DFT results

Compound	Space group	Case	Functional	Remark	Result	experimental value
cubic CdS	No. 216	-	PBEsol	-	shear modulus (Hill average) 17.39 GPa; Young's modulus (Hill average) 47.70 GPa; elastic constant C11 74.51 GPa; elastic constant C12 55.71 GPa; elastic constant C44 26.22 GPa; Poisson's ratio (Hill average) 0.372	CdS (P63mc): Young's modulus 45 GPa, Poisson's ratio 0.38; CdS (hexagonal, P63mc): shear modulus 15 GPa (293 K, polycrystal average from single-crystal data)
Ni-Fe compound NiFe	No. 141	(001) face, film 12.4 angstroms in thickness	BEEF-vdW	doubtful	density of states within about 0.2 eV of the Fermi level 1.005 states/eV per atom; spin polarisation near the Fermi level -80.18 %	-